Computed values

Compound & Space group & Theory & Formation energy per atom [eV per atom] \\
\hline
orthorhombic Mn$_2$Au$_3$Si & Cmcm & r²SCAN & -0.2 \\